First-principles data

Compound  Case  Method  Remark  Result
amorphous InGaZnO₄ with 6.9 OH/nm²  band of the symmetric C-H stretch of CH3 bonded to Ga (one mode per cell) at the reacting site after the step O-GaMe2* + H2O → O-GaMe(OH)* + CH4 (earlier: GaMe3 binds at O-H and loses Me as CH4), 1.2 nm² cell  r2SCAN+rVV10  one small patch, and a learned potential made the glass; the product may have lower forms  mean length of the stretching bonds 1.091 Å; Cartesian force constant between the bond's two atoms (along the bond) 30.8 eV/Å²
β-Si₃N₄(0001) covered with NH₂ (6.0 nm⁻²) and NH (6.0 nm⁻²)  band of the symmetric N-H stretch of hydrogen-bonded NH2 bonded to Si (one mode per cell) at the reacting site after the step Ru(dmbd)(CO)3 → Ru(dmbd)(CO)2* + CO (dmbd = 2,3-dimethylbutadiene), 1.5 nm² cell  DFT-PBEsol  the product may have lower forms  mean length of the stretching bonds 1.021 Å
hydroxylated α-cristobalite SiO₂(101) (single silanols, 4.9 OH/nm²)  band of the Si-O stretch of OH bonded to Hf and Si (mixed with the torsion of OH bonded to Si; 2 modes per cell) at the reacting site before the step Hf-O-H* + HfCl4 → Hf-O-HfCl3* + HCl (earlier: HfCl4 binds at O-H and loses Cl as HCl, then H2O replaces the grafted group's Cl with OH, releasing HCl (three times)), 1.6 nm² cell  r2SCAN+rVV10  -  mean length of the stretching bonds 1.668 Å; Cartesian force constant between the bond's two atoms (along the bond) 19.9 eV/Å²; share of the named motion in the band 47 %
amorphous Al₂O₃ with 7.2 OH/nm²  band of the O-H stretch of OH bonded to two Al (the lower in wavenumber of 2 such; one mode per cell), 1.1 nm² cell  DFT-PBEsol  one small patch, and a learned potential made the glass  mean length of the stretching bonds 0.980 Å
hydroxylated monoclinic HfO2(-111), with 2.3 terminal OH and 2.3 bridging OH per nm²  band of the Hf-N stretch of NH bonded to C and Hf (mixed with the skeletal bend at C bonded to two C and N; skeletal bend at Hf bonded to N and six O; the lower in wavenumber of 2 such; one mode per cell) at the reacting site after the step OH* + aniline → NHPh* + H2O, 1.3 nm² cell  r2SCAN+rVV10  the product may have lower forms  mean length of the stretching bonds 2.137 Å; Cartesian force constant between the bond's two atoms (along the bond) 9.2 eV/Å²
Si(100)-(2×1), with one H on each dimer atom  band of the C-C stretch of CH3 bonded to C (mixed with the rock of CH3 bonded to C; the highest in wavenumber of 3 such; one mode per cell) at the reacting site after the step Si-H* + Hf(NEtMe)4 → Si-Hf(NEtMe)3* + HNEtMe, 1.2 nm² cell  DFT-PBEsol  the product may have lower forms  mean length of the stretching bonds 1.524 Å